Calculated properties

- hexagonal TaAuAl [P6̄2m]: DFT (PBEsol) volume 16.6 Å³ per atom
- hexagonal InZrAg [P6₃/mmc]: LAK volume 21.9 Å³ per atom
- InGa3Al2As6 [Pmm2]: r2SCAN meta-GGA volume 23.7 Å³ per atom
- tetragonal Co₃NiTe₄O₄ [I4mm]: HSE12s (remark: doubtful: the cell isn't fully relaxed) volume 18.5 Å³ per atom
- orthorhombic Rh₂Ni₃ [Immm]: r2SCAN meta-GGA volume 12.1 Å³ per atom
- rhombohedral CsNa₂BiBr₆ [R3], biaxial ε∥ = -2.4%, (0001) plane: DFT (PBEsol) volume 33.9 Å³ per atom
- Y2TeSeF2 [C2/m], -0.5% biaxial strain in the (010) plane: DFT-LDA volume 21.2 Å³ per atom
- cubic RuRhCdSn [F4̄3m]: PET-OMat-S (machine-learned potential) volume 16.8 Å³ per atom
- GeIn2S2Te2 [R3m]: r2SCAN+rVV10 volume 25.7 Å³ per atom
- orthorhombic IrSbTe [Pca2₁]: r2SCAN meta-GGA volume 22.3 Å³ per atom
- rhombohedral Ag₂InSnSb₂ [R3m]: optB88-vdW volume 26.4 Å³ per atom
- Rb2LiBi [Cmcm]: MACE-MPA-0 (machine-learned potential) volume 41.9 Å³ per atom
- tetragonal Ba₂Sr₂InGa₃Al₄ [I4mm]: DFT (PBEsol) volume 26.5 Å³ per atom
- orthorhombic Cu₂SiS₂Te [Imm2], P = 12 GPa: DFT (PBEsol) volume 17.5 Å³ per atom
- Sn3Pb2SeTe4 [C2/m]: GAM volume 36.1 Å³ per atom
- Al4NP2Sb [P-4m2]: LAK volume 19.5 Å³ per atom